single tantalum adatom on copper (100) subjected to 1.5% in-plane biaxial compression
functional: r2SCAN+rVV10
remark: not checked against measurements; functionals disagree on its spin
hopping diffusion barrier in the easiest direction: 0.725 eV
barrier for exchange with a surface atom: 0.808 eV